Calculated properties

Crystal  System  Method  Remark  Result
a-SiO₂ with OH coverage of 4.1 nm⁻²  Cl atom (in Cl2Ta; bonded to Ta; accepting an H bond from O) of the adsorbed product of the step O-H* + (O)2TaCl3* → (O)3TaCl2* + HCl (earlier: TaCl5 binds at O-H and loses Cl as HCl, then the grafted group loses Cl as HCl to another O-H), coverage 0.69 per nm²  PBEsol ΔSCF on r2SCAN+rVV10 geometries  not checked against measurements; one small patch, and a learned potential made the glass; the surface is metastable, as it has a lower form; the product may have lower forms  Cl 2p3/2 chemical shift referenced to gas-phase TaCl₅, mean of 5 Cl bonded to Ta -1.02 eV
hydroxylated (1̄11) face of monoclinic-phase HfO₂ bearing 2.3 terminal and 2.3 bridging OH groups per square nanometer  Cl atom (in Cl2OV; bonded to V) of the adsorbed product of the step O-H* + VOCl3 → O-VOCl2* + HCl, coverage 0.76 per nm²  HSE06 ΔSCF on r2SCAN+rVV10 geometries  not checked against measurements; the product may have lower forms  Cl 2p3/2 XPS chemical shift referenced to the Cl atom bonded to V in the free VOCl₃ molecule -2.70 eV